DFT results

Q: What does evGW0@r2SCAN give for GeN in Pnnm (remark: doubtful: the result may owe much to the strain of another method's geometry)?
A: The theoretical band gap is 2.21 eV.

Task: estimate the vdW-DF-C09 result for Mg3SiO in Pm-3m, cubic.
Answer: theoretical band gap 0.00 eV

Task: estimate the HSE06 result for MnFeCo3Ni3 intermetallic in Cccm, orthorhombic (+2% (001) biaxial strain).
Answer: theoretical band gap 0.00 eV

Q: What does HSE06 give for ordered Ta1.75Nb0.25Au in I4mm, tetragonal?
A: The theoretical band gap is 0.00 eV.

Q: What does HSEsol give for Au2SnP2 (gold tin phosphide) in P-3m1, trigonal?
A: The theoretical band gap is 0.00 eV.

Task: estimate the BLYP result for Bi2Si3O9 in P6_3/m, hexagonal (at 8 gigapascals).
Answer: theoretical band gap 3.65 eV

Task: estimate the HSE06 result for BaCaAl4O8 (barium calcium aluminum oxide) in Pm, monoclinic (-0.75% (100) biaxial strain).
Answer: theoretical band gap 6.06 eV

Task: estimate the PBEsol result for CeAuOS in Cmme, orthorhombic (shear strain of +5.4% between the [010] and [001] directions).
Answer: theoretical band gap 0.00 eV

Q: What does PBEsol give for PtLi8 intermetallic in I4/mmm, tetragonal (-3.6% biaxial strain parallel to (001), zero out-of-plane strain)?
A: The theoretical band gap is 0.00 eV.

Q: What does r2SCAN+D3(BJ)-ATM give for C14H12Br4 in P-1, triclinic (at 0.5 gigapascals)?
A: The theoretical band gap is 2.49 eV.

Q: What does HSE12s+SOC give for CaAuZn intermetallic in Pnma, orthorhombic?
A: The theoretical band gap is 0.00 eV.

Q: What does HSE06+D3(BJ) give for TaW3SSe7 in P3m1 (-0.5% uniaxial strain along [11-20])?
A: The theoretical band gap is 0.00 eV.

Task: estimate the HSEsol result for LiInPb2O6 (lithium indium lead oxide) in P-31m, trigonal.
Answer: theoretical band gap 0.77 eV

Q: What does HSE06 give for TiWAs2 in Pmc21?
A: The theoretical band gap is 0.00 eV.

Task: estimate the PBEsol result for FePdS2 (iron palladium sulfide) in P-6m2, hexagonal (at 8 gigapascals).
Answer: theoretical band gap 0.00 eV

Task: estimate the DD-RSH-CAM result for RbKBa2P2 (rubidium potassium barium phosphide) in P-4m2, tetragonal.
Answer: theoretical band gap 1.94 eV

Task: estimate the evGW0@r2SCAN result for Ag3SO3F3 in R3, rhombohedral.
Answer: theoretical band gap 2.60 eV

Q: What does r²SCAN give for YAg2Al2 intermetallic in I4/mmm, tetragonal?
A: The theoretical band gap is 0.00 eV.

Q: What does PBEsol give for Cs2VI5Br in I4mm, tetragonal (remark: doubtful: it relaxed to a cell whose proportions differ from the given one's by over 8%)?
A: The theoretical band gap is 0.00 eV.

Q: What does r²SCAN give for KSbF6 (potassium antimony hexafluoride) in Fm-3m, cubic?
A: The theoretical band gap is 6.45 eV.

Q: What does PBEsol+DMFT give for beta-manganese(IV) oxide (+1.5% biaxial strain parallel to (001), zero out-of-plane strain)?
A: The theoretical band gap is 1.58 eV.
As measured, unstrained MnO2 (pyrolusite, P42/mnm) has a band gap of 0.25 eV.

Task: estimate the HSE06 result for HgZnSeTe in Pmn2_1, orthorhombic.
Answer: theoretical band gap 0.50 eV

Task: estimate the B3LYP result for chalcopyrite ZnSiAs2 in I-42d.
Answer: theoretical band gap 2.28 eV
Experimentally, it has a band gap of 1.7 eV (chalcopyrite, 300 K, direct).

Task: estimate the HSE06 result for L12 TiIr3 in Pm-3m.
Answer: theoretical band gap 0.00 eV

Q: What does PBEsol give for Be2Mg3Se2Te3 in R3m, rhombohedral (+2% (0001) biaxial strain)?
A: The theoretical band gap is 1.43 eV.

Task: estimate the HSE06 result for Ti3RuZn2 intermetallic in P4/mmm, tetragonal (ε_[001] = +1%, uniaxial).
Answer: theoretical band gap 0.00 eV

Task: estimate the PBEsol0 result for GaAl6Sb4As3 in R3m, rhombohedral.
Answer: theoretical band gap 1.57 eV

Task: estimate the TPSS result for TaRu3 intermetallic in I4/mmm, tetragonal.
Answer: theoretical band gap 0.00 eV

Task: estimate the HSE06+D3(BJ) result for VMo3Se6Te2 in P3m1, trigonal (remark: doubtful).
Answer: theoretical band gap 0.38 eV

Q: What does PBEsol+DMFT give for B19 TiAu in Pmma (-1.5% uniaxial strain along [010])?
A: The theoretical band gap is 0.00 eV.

Q: What does HSE06 give for IrMn3Ag2 intermetallic in Pm, monoclinic (-2% (001) biaxial strain)?
A: The theoretical band gap is 0.00 eV.

Task: estimate the HSE06 result for Bi2LaAlO6 (bismuth lanthanum aluminum oxide) in R3, rhombohedral.
Answer: theoretical band gap 4.04 eV